First-principles data

Calculations on In2GaTe3(110) surface (space group #139) (9.1 Å film) with PBEsol yield a computed E_g of 0.0 eV.
Calculations on Hf2NiSi2 (space group #12) with r2SCAN yield an a-axis lattice constant of 9.666 angstrom, a b lattice parameter of 3.854 angstrom, a c-axis lattice parameter of 9.387 angstrom, a ρ of 10.14 g/cm³, an average nearest-neighbour interatomic distance of 2.452 angstrom and a conventional-cell β of 117.9 deg.
With SG4, we obtain for the (100) surface of SrLa2Sn2 (space group P4/mbm) (4.5 Å film) a vacuum work function of 2.5 eV.
Calculations on the (11-20) surface of BaSr2Mg2In2 (space group R-3m) (5.2 Å film) with AM05 yield a VBM depth below vacuum of 1.7 eV.
With r2SCAN+SOC, we obtain for a neutral vacant scandium site (site 1 of 7) in ordered Sc7Hf0.5Ti0.5 (space group #38) (32-atom cell, from the pure elements) a ΔE_f of 1.9 eV.
With HSE06, we obtain for Mg3La4Y(110) surface (space group #123) (8.2 Å film) a mean density of states in a window of roughly ±0.2 eV centred on E_F of 0.984 states/eV per atom.
Calculations on Cu2GeTeSe2 (space group #36) with r2SCAN yield an absorption edge at α = 10 μm⁻¹ of 1.087 eV, a reflectance (589 nm) of 35.59 %, a refractive index n (λ = 589 nm) of 3.226, an extinction coefficient k at 589 nm of 1.474, a refractive index n (λ = 193 nm) of 2.085 and an extinction coefficient k at 193 nm of 1.778.
With rMS-RPBEl, we obtain for BaSrCdPBi(010) surface (space group #36) (17.0 Å film) (remark: doubtful: it includes the strain energy of another functional's geometry) a γ_surf of 0.7 J/m².
With PBEsol, we obtain for LaRuAsO (space group #129) a mean density of states in a window of roughly ±0.2 eV centred on E_F of 0.270 states/eV per atom.
Calculations on a neutral vacant selenium site (site 1 of 2) in Y6GeP2Se3 (space group #2) (36-atom cell) with SOGGA yield a mean density of states in a window of roughly ±0.4 eV centred on E_F of 0.327 states/eV per atom.
Calculations on a neutral vacant gold site in La2AuSb4 (space group #115) (28-atom cell, from the pure elements) with MS0 yield a ΔE_f of 1.4 eV.
With r2SCAN+rVV10, we obtain for the (100) surface of YCoSi (space group P4/nmm) (9.8 Å film) a vacuum work function of 3.4 eV.
With PBEsol, we obtain for a nitrogen-for-oxygen substitution in La5Si3O (space group #69) (1 in 4) (remark: doubtful: the cells may differ in a second way, such as a distortion that only some of them made, so their differences needn't come from the stated change) a mean density of states in a window of roughly ±0.4 eV centred on E_F of 0.777 states/eV per atom.
Calculations on Ba3Pd2Cu2(010) surface (space group #12) (4.4 Å film) with r2SCAN yield an average nearest-neighbour interatomic distance of 2.736 angstrom, a vertical distance between the film's topmost and bottommost nuclei of 3.294 angstrom and a shortest interatomic contact of 2.362 angstrom.
Calculations on PdSe(101) surface (space group #131) (9.5 Å film) with v2-sregTM yield an electron affinity (EA) of 5.2 eV.
Calculations on MgY3Ag4 (space group #123) with r2SCAN yield a mean density of states in a window of roughly ±0.4 eV centred on E_F of 0.678 states/eV per atom.